Simulation summary

According to r2SCAN, the LaRhPdSbAs (100) surface (P4/nmm, tetragonal) (d_slab = 4.5 Å) has a work function φ of 3.85 eV.

According to MACE-MPA-0 (machine-learned potential), Cu5PdIn2SnSb (Pm) has a VRH shear modulus G of 14.08 GPa, a Young's modulus E in the Hill approximation of 39.77 GPa, a highest Gamma-point phonon wavenumber of the calculated cell of 206.8 1/cm, a ν_VRH of 0.412, a polycrystalline longitudinal sound velocity of 3.374 km s⁻¹ and a transverse wave speed cT in a polycrystalline solid of 1.303 km s⁻¹.

According to PET-OMAD-S (machine-learned potential), the ordered AlP0.5As0.5 (100) surface (Pmn21, orthorhombic) (d_slab = 7.9 Å) has a γ_surf of 0.81 J/m2.

At the r²SCAN+D3(BJ) level, the MgTiZn2 (110) surface (Fm-3m, cubic) (d_slab = 6.7 Å) shows a γ_surf of 1.64 J/m2.

At the HSE03 level, Al at the Zn position (Al_Zn) in Ba2ZnNAs (P21/m, monoclinic) (substitution level 1/8) (remark: doubtful) shows a total magnetization of the cell of 1 Bohr magnetons.

When bulk CuI (zincblende, F-43m) is measured, the band gap is 3.1 eV. At the HSE06+D3 level, a sheet of CuI (P-3m1) (1 layer) shows a theoretical band-gap energy of 3.37 eV.

According to r2SCAN, Mn5Fe2Ni3 (P4/mmm, tetragonal) (remark: doubtful: it relaxed to a cell whose proportions differ from the given one's by over 8%) has a C13 of 119.3 GPa, a C33 of 147.4 GPa, a C44 of 140.8 GPa, a largest local spin magnetic moment μ_spin of 3.754 Bohr magnetons and a ν_VRH of 0.261.

At the optB88-vdW level, Pt2Ni3CuAl6 (Amm2, orthorhombic) shows a density of electronic states g(E) within roughly 0.4 eV on either side of the Fermi level of 0.315 states/eV per atom.

According to SevenNet-l3i5 (machine-learned potential), the NiAu2CuSn2 (001) surface (Immm, orthorhombic) (d_slab = 12.7 Å) has a γ_surf of 0.44 J/m2.

According to r2SCAN, the Ca3Al2Si2 (010) surface (Immm, orthorhombic) (d_slab = 4.5 Å) has a density of electronic states g(E) within roughly 0.2 eV on either side of the Fermi level of 0.823 states/eV per atom.

At the HSE06 level, the (11-20) surface of IrRh2Pt (R-3m) (4.1 Å film) (remark: doubtful: it includes the strain energy of another functional's geometry) shows a γ_surf of 2.58 J/m2.

At the r²SCAN+D3(BJ)+SOC level, W at the Ta position (W_Ta) in TaNbInC (P-6m2, hexagonal) (substitution level 1/8) shows a density of electronic states g(E) within roughly 0.4 eV on either side of the Fermi level of 0.398 states/eV per atom.